| crystal | symmetry | method | remark | energy relative to the composition-weighted average of BaPdTe and SrPdTe in their I41md forms [meV atom⁻¹] |
|---|---|---|---|---|
| ordered Ba0.5Sr0.5PdTe | Pc | PBE0 | doubtful: it includes the strain energy of another functional's geometry | 5.617 |
| ordered Ba0.25Sr0.75PdTe | C2 | PBEsol | - | 4.430 |